DFT results

Formula & Space group & Case & Theory & Remark & Result \\
\hline
zincblende GaP & - & substitutional Ag on the Ga site, net spin 1 μB at charge -1 and 0 μB at charge -2 & DD-r²SCAN + one-dimensional multiphonon theory with HSE06 coupling & from an extrapolated curve; other routes probably dominate; such values missed their lab check badly, and real capture can be far faster & σ_p (direct multiphonon, 300 K, q = -2) 1.8e-24 cm² \\
4H-SiC & - & complex formed by a Si-on-C antisite defect and a vacant C site, on the hexagonal site of C and the quasi-cubic site of C, net spin 1 μB at charge +1 and 0 μB at charge 0, in a metastable form at charge +1 & HSE06 + one-dimensional multiphonon theory & from an extrapolated curve; such values missed their lab check badly, and real capture can be far faster & σ_p (direct multiphonon, 300 K, q = 0) 7.6e-17 cm²; σ_p (direct multiphonon, 150 K, q = 0) 6e-17 cm²; σ_p (direct multiphonon, 450 K, q = 0) 1.2e-16 cm²; direct multiphonon rate coefficient for hole capture at room temperature into the defect with initial charge q = 0 6.9e-10 cm³/s; thermal activation energy of σ_p near 300 K, hole capture by the defect in charge state 0 0.02 eV \\
tetragonal SrTiO3 & I4/mcm & Re on Ti's site, net spin 0 μB at charge +3 and 1 μB at charge +2 & HSE06 + one-dimensional multiphonon theory & the carrier changes its orbital on the way; depends on the cell's size; may include a distortion of the host itself; from an extrapolated curve; other routes probably dominate; such values missed their lab check badly, and real capture can be far faster & electron capture cross section by direct multiphonon emission at room temperature for the defect in charge state +3 8.2e-15 cm²; electron capture cross section by direct multiphonon emission at 150 K for the defect in charge state +3 1.3e-14 cm²; electron capture cross section by direct multiphonon emission at 450 K for the defect in charge state +3 6.6e-15 cm²; nonradiative electron capture coefficient at room temperature, direct multiphonon emission, for a center initially in charge state +3 9.4e-08 cm³/s; apparent activation energy for thermally activated electron capture, from σ_n(T) near 300 K, capture at charge +3 -0.01 eV \\
α-Al2O3 & R-3c & Li on Al's site, net spin 1 μB at charge -1 and 0 μB at charge -2 & HISS + one-dimensional multiphonon theory with HSE06 coupling & the carrier changes its orbital on the way; from an extrapolated curve; near or past the s-wave limit, so it only shows fast capture; such values missed their lab check badly, and real capture can be far faster & σ_p (direct multiphonon, 300 K, q = -2) 1.8e-13 cm² \\
ordered Hf₀.₅Zr₀.₅O₂ & Pc & substitutional Rh on the Hf site, net spin 1 μB at charge 0 and 0 μB at charge -1 & HSE06 + one-dimensional multiphonon theory & the host also self-traps holes; from an extrapolated curve; other routes probably dominate; depends on where the coupling is taken; such values missed their lab check badly, and real capture can be far faster & σ_p (direct multiphonon, 300 K, q = -1) 1.4e-17 cm²; σ_p (direct multiphonon, 150 K, q = -1) 9.7e-18 cm²; σ_p (direct multiphonon, 450 K, q = -1) 2.8e-17 cm²; direct multiphonon rate coefficient for hole capture at room temperature into the defect with initial charge q = -1 1e-10 cm³/s; thermal activation energy of σ_p near 300 K, hole capture by the defect in charge state -1 0.04 eV \\
alpha-quartz SiO₂ & P3₂21 & complex formed by substitutional Hf on the Si site and F at an interstitial site, net spin 1 μB at charge 0 and 0 μB at charge -1, in a metastable form at charge 0 & HISS + one-dimensional multiphonon theory with HSE06 coupling & from an extrapolated curve; near or past the s-wave limit, so it only shows fast capture; such values missed their lab check badly, and real capture can be far faster & σ_p (direct multiphonon, 300 K, q = -1) 4.9e-13 cm² \\
wurtzite AlN & P63mc & Re on Al's site, net spin 1 μB at charge -1 and 0 μB at charge -2, in a metastable form at charge -1 & HSE06 + one-dimensional multiphonon theory & such values missed their lab check badly, and real capture can be far faster & electron capture cross section by direct multiphonon emission at room temperature for the defect in charge state -1 9.8e-17 cm²; electron capture cross section by direct multiphonon emission at 150 K for the defect in charge state -1 2.3e-17 cm²; electron capture cross section by direct multiphonon emission at 450 K for the defect in charge state -1 1.8e-16 cm²; nonradiative electron capture coefficient at room temperature, direct multiphonon emission, for a center initially in charge state -1 2.1e-09 cm³/s; apparent activation energy for thermally activated electron capture, from σ_n(T) near 300 K, capture at charge -1 0.04 eV \\
beta-Ga₂O₃ & - & complex formed by substitutional S on the O site and H at an interstitial site, on the O site with 3 Ga neighbours at a mean 1.91 Å, net spin 1 μB at charge +2 and 0 μB at charge +1 & HSE06 + one-dimensional multiphonon theory & one charge is never the lowest (negative U); the pair isn't bound at some charges; the host also self-traps holes; the repulsion is overstated; such values missed their lab check badly, and real capture can be far faster & σ_p (direct multiphonon, 300 K, q = +1) 7e-20 cm²; σ_p (direct multiphonon, 150 K, q = +1) 2.7e-21 cm²; σ_p (direct multiphonon, 450 K, q = +1) 3.1e-19 cm²; direct multiphonon rate coefficient for hole capture at room temperature into the defect with initial charge q = +1 4.3e-13 cm³/s; thermal activation energy of σ_p near 300 K, hole capture by the defect in charge state +1 0.10 eV \\
monoclinic HfO2 & P21/c & Ba on Hf's site next to F on O's site, on the O site with 3 Hf neighbours at a mean 2.08 Å, net spin 1 μB at charge 0 and 0 μB at charge -1 & DD-r²SCAN + one-dimensional multiphonon theory with HSE06 coupling & one charge is never the lowest (negative U); the host also self-traps holes; from an extrapolated curve; near or past the s-wave limit, so it only shows fast capture; such values missed their lab check badly, and real capture can be far faster & σ_p (direct multiphonon, 300 K, q = -1) 8.5e-15 cm² \\
beta-Si₃N₄ & - & substitutional C on the Si site, net spin 0 μB at charge 0 and 1 μB at charge -1 & HSE06 + one-dimensional multiphonon theory & one charge is never the lowest (negative U); the carrier changes its orbital on the way; from an extrapolated curve; such values missed their lab check badly, and real capture can be far faster & electron capture cross section by direct multiphonon emission at room temperature for the defect in charge state 0 8.8e-16 cm²; electron capture cross section by direct multiphonon emission at 150 K for the defect in charge state 0 6.7e-16 cm²; electron capture cross section by direct multiphonon emission at 450 K for the defect in charge state 0 1.3e-15 cm²; nonradiative electron capture coefficient at room temperature, direct multiphonon emission, for a center initially in charge state 0 1.2e-08 cm³/s; apparent activation energy for thermally activated electron capture, from σ_n(T) near 300 K, capture at charge 0 0.02 eV \\